Simulation summary

- fluorinated monoclinic HfO₂(001) surface with 7.6 bridging F atoms per nm², surface Hf atom (bonded to 4 O and 2 F, and to C of the adsorbate; 1.1 Å below the adsorbate-free surface's top heavy atom) beside intact adsorbed SiMe3(NHSiMe3), θ = 0.95 nm⁻²: r2SCAN on r2SCAN+rVV10 geometries (remark: one of several forms of this termination; the surface is metastable, as it has a lower form) Hf Bader charge (ground state) 2.64 e